Simulation summary

Formula; Case; Functional; Remark; Result
α-cristobalite SiO2(101) with 4.9 Q3 silanols (single Si-OH) per nm²; "reaction O-Ru(C5H5)* + HCOOH → O-Ru(O2CH)* + CpH (co-reactant's ligand exchange; following O-H* + RuCp2 → O-Ru(C5H5)* + CpH; the grafted Ru is bonded to one O and one OH of the surface), 1.63 nm² surface cell"; r2SCAN+rVV10; not checked against measurements; adsorption energy before reaction (negative if bound) -1.04 eV
hydrogen-passivated silicon (001) surface with 2×1 periodicity; "reaction SnH4(g) + H* → SnH3* + H2(g) (exchange with a surface group; the two bonds swap partners) at a surface Ge atom next to Ge, 2.36 nm² surface cell"; RPBE//r2SCAN+rVV10; not checked against measurements; "adsorption energy before reaction (negative if bound) 0.21 eV; reaction energy (from the separated reactants to the separated products) -0.41 eV; reaction energy (from the separated reactants to the adsorbed products, before desorption) -0.25 eV; desorption energy of the gaseous product -0.16 eV"
otherwise H-covered Si(001)-(2×1) with SB steps (rebonded); reaction SiHCl3(g) → SiHCl2* + Cl* (dissociative adsorption) at the two atoms of the upper terrace's last dimer (bare Si and bare Si), 4.73 nm² surface cell; rev-vdW-DF2//r2SCAN+rVV10; "not checked against measurements; a bare dimer is flat rather than buckled in some state"; "adsorption energy before reaction (negative if bound) -0.32 eV; reaction energy (from the separated reactants to the product) -2.22 eV"
bare (10-10) face of GaN with +3.0% strain parallel to the surface; "reaction NH3(g) → NH2* + H* (dissociative adsorption; NH2 goes to the Ga atom and H to the N atom) at two bonded surface atoms (bare Ga and bare N), 1.40 nm² surface cell"; RPBE//r2SCAN+rVV10; not checked against measurements; "adsorption energy before reaction (negative if bound) -0.97 eV; reaction energy (from the separated reactants to the product) -1.36 eV"
clean Ge(111)-(2×2) adatom reconstruction; "reaction SiH2Cl2(g) → SiH2Cl* + Cl* (dissociative adsorption; SiH2Cl goes to the Ge rest atom and Cl to the Ge adatom) at an adatom and the nearest rest atom (bare Ge and bare Ge), 1.66 nm² surface cell"; HSE06-D3(BJ)//r2SCAN+rVV10; not checked against measurements; "adsorption energy before reaction (negative if bound) -0.56 eV; reaction energy (from the separated reactants to the product) -1.28 eV"
β-Si3N4(0001) with NH2 at 6.0 × 10¹⁴ cm⁻² and NH at 6.0 × 10¹⁴ cm⁻²; "reaction N-SiH3* + N → N-SiH2* + NH (hydrogen abstraction by a radical; following N-H* + SiH3(NiPr2) → N-SiH3* + HNiPr2; the grafted Si is bonded to one NH of the surface), 1.50 nm² supercell"; rev-vdW-DF2//r2SCAN+rVV10; "not checked against measurements; no other adsorption site was searched"; adsorption energy before reaction (negative if bound) -0.15 eV
hydroxylated m-HfO2(001) with 7.6 bridging OH groups per nm²; reaction O-H* + SiMe3(NMe2) → O-SiMe3* + HNMe2 (first ligand exchange), 1.06 nm² surface cell; RPBE//r2SCAN+rVV10; not checked against measurements; "adsorption energy before reaction (negative if bound) 0.21 eV; reaction energy (from the separated reactants to the separated products) -0.33 eV; reaction energy (from the separated reactants to the adsorbed products, before desorption) -0.11 eV; desorption energy of the gaseous product -0.23 eV"
bare α-Al2O3(0001); reaction NH3 → NH2* + H* (dissociative adsorption), 1.37 nm² cell; ωB97M-V//r2SCAN+rVV10; not checked against measurements; "adsorption energy before reaction (negative if bound) -1.77 eV; reaction energy (from the separated reactants to the product) -0.91 eV; reaction energy (from the separated reactants to the product, at the best site found) -1.16 eV"